Crystal	Space group	System	Method	Remark	Result
a-SiO2 with surface Si–CH3 groups (4.1 nm⁻²)	-	one impact of a neutral 25 eV H atom, incident along the normal, aimed at a point 0.1 Å from the highest Si atom, on a line that passes 1.28 Å from H 1.7 Å above the top and 1.40 Å from C 0.8 Å above the top, slab at 0 K, at the moment of the greatest force on the projectile	r2SCAN+rVV10 on r2SCAN geometries	not checked against measurements; the pseudopotentials make the closest collision's repulsion too low; one trajectory, not a mean; a learned potential made the glass	potential energy U, with U = 0 for the slab at rest and the projectile infinitely far away 23.43 eV
uncovered (-111) face of HfO2 in the monoclinic phase	-	one impact of a neutral 50 eV Ne atom, normally incident, aim offset 0.1 Å from the highest Hf atom, line passing O (at the top) at 1.69 Å and Hf (0.9 Å below the top) at 0.10 Å, slab 0 K	r2SCAN molecular dynamics	not checked against measurements; the pseudopotentials make the closest collision's repulsion too high; the total energy wasn't well conserved; one trajectory, not a mean	kinetic energy E_k of Ne after scattering from the surface 32.31 eV; E_out/E_in for reflected Ne 64.6 %
cubic tungsten	Pm-3n, #223	substitutional zinc dopant, lowest-energy inequivalent site	RPBE on r2SCAN geometries	not checked against measurements	solution energy of Zn relative to bulk Zn 1.12 eV
pristine GaN (10-10) facet	-	Cl atom (bonded to Cl) of intact adsorbed Cl2, adsorbate coverage of 1.01 per nm²	r2SCAN on r2SCAN+rVV10 geometries	at best metastable, as a reacted form is lower; less sure, as electrons probably drifted into a level that the hole pulls down	atoms-in-molecules (AIM) charge on Cl with the core vacancy present and its charge counted 0.20 e; adsorbate Bader electron gain in the core-hole state (overstates charge transfer) 0.55
V_Si defect in the near-interface region of SiO2-on-Si0.75Ge0.25(110) with Si0.75Ge0.25 pseudomorphically strained to Si	-	z = 0.8 Å into Si0.75Ge0.25 from interface 2, NN: 1 O + 3 Si, E_F = Si0.75Ge0.25 VBM, against Si	HSE06 hybrid DFT	one site in one model; includes a wider rearrangement of the stack; its rebonding leaves an atom further out short of a bond; not converged with the cell's size; not checked against measurements	formation energy, charge state +2 3.65 eV
ScBr3 adsorbed on Al/Sc-terminated Al3Sc(111) precovered with 8.6 CH3 per nm²	-	1.16 nm² cell	r2SCAN+rVV10//rev-vdW-DF2	the same calculation in rev-vdW-DF2 missed its lab check on clean surfaces; the layer rearranges into a higher form than its reference, and a lower one may exist	adsorbate binding energy (negative = attractive) -1.56 eV
protolytic elimination of HBr from Ti(NH2)Br3 + NH3 to form Ti(NH2)2Br2 in the gas phase	-	-	PW6B95-D3(BJ)//ωB97X-D3(BJ)	the same calculation in ωB97M-V missed its lab check on transition metals' reaction enthalpies	enthalpy of reaction at 298 K 70.7 kJ mol⁻¹
cyclo[C(CH3)N(CH3)SiHN(CH3)]* → cyclo[C(CH3)N(CH3)SiN(CH3)]* + H* step on NiSi(010) (mixed Ni/Si termination, axes b < a < c)	-	-	harmonic transition-state theory on RPBE//rev-vdW-DF2	-	log₁₀ of the forward rate constant k_f (s⁻¹) at 200 °C 5.1; log₁₀ of the forward rate constant k_f (s⁻¹) at 300 °C 6.5; log₁₀ of the forward rate constant k_f (s⁻¹) at 400 °C 7.5; log10 of the reverse rate coefficient in s⁻¹ per surface site at 300 °C, for unit coverages of the reacting species 7.0
the transition state of the gas-phase protolysis NiCl2 + HN(CH3)2 → Ni(N(CH3)2)Cl + HCl	-	triplet path	ωB97X-D3(BJ)	-	r_Ni–Cl (breaking bond) 2.55 Å; order of the breaking nickel-chlorine bond from Mayer analysis 0.32; r_H–N (breaking bond) 1.76 Å; order of the breaking hydrogen-nitrogen bond from Mayer analysis 0.11; distance between the Ni and N atoms of the bond being made 1.83 Å; MBO(Ni···N) for the bond being formed 0.91
zinc blende gallium arsenide	-	selenium dopant on an arsenic site, lowest-energy configuration for each charge state	HSE06 hybrid DFT	-	isotropic elastic dipole in charge state +1 with the Fermi level at the VBM (positive for lattice expansion) 1.8 eV
indium zinc oxide (amorphous, 5 In per 1 Zn)	-	O atom (neighbours In at 2.10 Å (which has 6 O), In at 2.15 Å (5 O), In at 2.29 Å (5 O), In at 2.42 Å (6 O)), defect-free, melt-quenched sample 5, broadened by 1 eV, energy scale aligned to the experimental peak of ZnO	r2SCAN with a full core hole	not checked against measurements; a learned potential made the glass	X-ray absorption cross-section σ at O K-edge peak 1 of 3 1.15 Mb; O K-edge XANES peak height (absolute cross section, 2nd of 3 peaks) 0.63 Mb; photoabsorption cross-section σ at the 3rd of 3 O K-edge peaks 0.44 Mb
clean Si(100)-p(2×2) buckled-dimer surface after addition of 6.8 HBr per nm²	-	recoil ejection of Br from the surface, Br recoil perpendicular to and away from the surface, outermost site, 1 Br–Si surface bond, cell area 1.18 nm², 0 K	r2SCAN meta-GGA	-	Br–Si distance (bond to the surface, before recoil) 2.21 Å; Bader charge on the kicked Br atom before the kick -0.65 e
Sb substituting for Si at the coincidence interface of Si-terminated CoSi2(111) with bcc Ta(110)	-	most stable site, one solute atom per 1.22 nm², matched at 5:8 surface cells, rotated by 24.7°, Ta strained by 0.5% and -1.5%	r2SCAN meta-GGA	an idealized interface, with no sites tried inside the Ta	shortest Sb–Co interatomic distance involving the solute 2.36 Å; shortest Sb–Ta interatomic distance involving the solute 2.64 Å; shortest Sb–Si interatomic distance involving the solute 2.72 Å; atoms-in-molecules (AIM) charge of the Sb solute atom -0.31 e; atomic volume of the Sb solute (Voronoi) 15.3 Å3
adsorbed H atom on the Si-terminated NbSi2(10-12) surface precovered with 16.9 Nb atoms/nm²	-	supercell area of 1.53 nm²	rev-vdW-DF2	the surface itself rearranges; the layer rearranges into a lower form than its reference; an adsorbed state may be short-lived; the layer is metastable	closest H(ads)–Nb(surf) contact 2.01 Å
HZO	Pc, #7	lanthanum dopant on a hafnium site next to the oxygen vacancy, chemically ordered alloy, most stable configuration at every charge state	DD-r2SCAN	the supercell may bias an open shell's anisotropy; not checked against measurements	rate of change of formation energy with (001) in-plane biaxial tensile strain at charge 0 -163 meV/%; dE_f/dε (uniaxial stress ∥ [100], tensile ε > 0, q = 0) -58 meV/%
Al_2 cluster on H-terminated 4H-SiC(0001) (one H per top-layer Si atom)	-	lowest-energy geometry found, no chemical reaction with the support	DFT (PBEsol)	the same calculation in r2SCAN+rVV10 missed its lab check	island binding energy per atom with respect to well-separated adatoms (> 0 if bound) 0.55 eV; detachment energy of one atom to an isolated adatom 1.10 eV
wurtzite Zn0.67Mg0.33O:Si with 4.17% cation-site substitution and 4.17% of cation sites vacant for charge compensation	-	cell and ions relaxed to zero stress, single Zn28Mg16Si2O48 SQS cell	r2SCAN meta-GGA	not checked against measurements	thickness-extensional coupling factor squared, k_t² 13.7 %
gaseous TeMe(NEt2)	-	name: (diethylamido)(methyl)tellurium	r2SCAN-D4//ωB97X-D3(BJ)	not checked against measurements	first vertical ionization energy 7.55 eV; EA (adiabatic, anion made up of loosely associated fragments) 0.69 eV; E(neutral) − E(anion) at the optimised anion geometry (weakly bound fragments) 2.12 eV
Ir	Fm-3m	solute Sn on the (111) surface, unreconstructed, with the B step (close-packed, with a triangular microfacet), on the vicinal (332) surface with terraces 12.5 Å wide, one Sn per 8.1 Å of step	r2SCAN+rVV10 on rescaled PBEsol geometries	this method missed its lab check	terrace-to-step segregation energy (lowest-energy site on each, positive for enrichment at steps) 0.78 eV; ΔE_step per unit step length (Sn, terrace → step) -95 meV/Å; log10 of the step-to-terrace site occupancy ratio (most stable site of each, dilute Boltzmann estimate at 25 °C) 13.1; log10 of the step-to-terrace site occupancy ratio (most stable site of each, dilute Boltzmann estimate at 200 °C) 8.3; log10 of the step-to-terrace site occupancy ratio (most stable site of each, dilute Boltzmann estimate at 400 °C) 5.8
amorphous form of Ga2O3	-	O atom (neighbours Ga at 1.83 Å (which has 4 O), Ga at 1.85 Å (4 O), Ga at 1.86 Å (5 O); 2.79 Å from the defect) at an O vacancy (charge +2; the missing O was bonded to 2 Ga; nearest metals Ga at 2.5 Å, Ga at 2.9 Å, Ga at 3.2 Å, Ga at 3.4 Å and Ga at 3.6 Å)	r2SCAN meta-GGA	not checked against measurements; a learned potential made the glass; includes a lasting rearrangement of the glass; without the cell's charged background, about 0.2 eV higher per unit of positive charge; with the core hole its sign may differ	initial-state O 1s core-level binding energy shift relative to the O average in the defect-free film 0.92 eV; initial-state oxygen 1s core-electron binding energy minus that of the same atom without the defect 0.87 eV
F⁻-induced Ge–N scission under aqueous conditions in the GeF3-NHGe(OH)3 cluster model of an oxidized germanium nitride surface	-	1 M etchant, 3 more waters treated explicitly, associative channel	r2SCAN-D4/SMD//B3LYP-D4	this method missed its lab check	Gibbs free energy barrier at 25 °C (largest rise from the reactants or any preceding minimum) 49.8 kJ mol⁻¹; log10 of the per-bond transition state theory rate in s⁻¹ at 25 °C in 1 M etchant 4.1
a-In–Ga–Zn–O with cation ratio In:Ga:Zn = 1:1:4	-	In atom (bonded to 5 O at 2.09 to 2.21 Å), pristine, quenched model 5	r2SCAN meta-GGA	such values missed their lab check, which had only other elements; a learned potential made the glass	C_Q(¹¹⁵In) 254 MHz; EFG tensor asymmetry 0.45
surface-hydroxylated m-ZrO2(-111) (4.5 OH_br/nm²)	-	C atom (in C12H10Co2O6; bonded to O, C and 2 Co) of reacted dicobalt hexacarbonyl tert-butylacetylene (rearranged), adsorbate coverage of 0.75 per nm²	r2SCAN+rVV10	other products may be lower	length of the C–O bond 1.24 Å; interatomic distance between bonded C atoms 1.43 Å; min. C-Co bond distance 1.94 Å; longest C–Co bond 2.20 Å; Δz above the uppermost heavy atom of the adsorbate-free surface 1.7 Å
the gas-phase ligand exchange RuF5 + AlI3 → RuF4I + AlFI2	-	-	CCSD(T)//ωB97X-D3(BJ)	not checked against measurements	enthalpy of reaction at 298 K -168.8 kJ mol⁻¹